DFT results

Formula  Symmetry  System  Theory  Remark  Result
MgCuIn  F4̄3m  -  PBEsol  without LO-TO splitting  highest Γ-point phonon frequency 226 cm⁻¹
BaZr2As2  I4/mmm  -  r2SCAN+SOC  -  E_form -1.10 eV per atom
SrBiPO₆  P312  -  HSE06  -  computed electronic band gap 3.04 eV
ordered Mg₀.₇₅Cd₀.₂₅Te₀.₂₅S₀.₇₅  R3m  -1% uniaxial strain along [11-20]  PBEsol  -  strain-induced change in total energy 0.363 meV/atom; uniaxial normal stress (compression negative) -0.459 GPa
Na₂Li₂TiO₄  C2/m  -  r²SCAN  without LO-TO splitting  highest Γ-point phonon frequency 655 cm⁻¹
NbPt3S8  P-3m1  -  LDA  doubtful: it relaxed to a cell whose proportions differ from the given one's by over 8%  N(E) within ~0.4 eV of EF 0.358 states/eV per atom; arithmetic mean of the Voigt and Reuss shear moduli 30.58 GPa; isotropic Young's modulus in the Voigt–Reuss–Hill (VRH) scheme 78.17 GPa; elastic constant C11 164.6 GPa; elastic constant C12 75.74 GPa; elastic constant C13 38.11 GPa
Nb₃W₂V  P4/mmm  -  vdW-DF3-opt1  -  volume 16.2 Å³ per atom
Sr₂Ir₂AlSi  P4mm  -4.5% biaxial strain in the (001) plane  TM  -  computed electronic band gap 0.00 eV
ScAl₄P₅  I4̄  -  r²SCAN  -  ε∞ (isotropic average) 7.738; orientationally averaged refractive index in the long-wavelength limit 2.782
Ta₄Ti₃  P6/mmm  -  r2SCAN+SOC  -  N(E) within ~0.2 eV of EF 1.537 states/eV per atom
Nb₃MoRu₂  Cmmm  +1.5% biaxial strain in the (001) plane  PBEsol  without LO-TO splitting  highest Γ-point phonon frequency 240 cm⁻¹
BaFeSeO₆  P312  on the lattice of BaFeTeO6  PBE0  doubtful  highest spin magnetic moment among all atomic sites 2.137 Bohr magnetons
ordered K₀.₅Rb₁.₅LiBi  Pm  -  PBEsol  -  volume 39.2 Å³ per atom
ordered Sc₀.₅In₀.₅N  I4₁/amd  at 5 GPa  PBEsol  -  lowest zone-center optical phonon frequency (negative if imaginary) 144.1 cm⁻¹; lattice thermal conductivity at 300 K, averaged over x, y and z 15.33 W/m·K; lattice thermal conductivity perpendicular to the c axis at 300 K 15.85 W/m·K; κL along the c axis at 300 K 14.28 W/m·K; directionally averaged lattice thermal conductivity at 300 K without isotope scattering 15.34 W/m·K
ordered Cd₀.₂₅Hg₀.₅Zn₀.₂₅Te₀.₅S₀.₅  Cm  -  HSE06  -  volume 28.7 Å³ per atom
Sc3InO  Pm-3m  -  PBEsol  -  E_form -1.59 eV per atom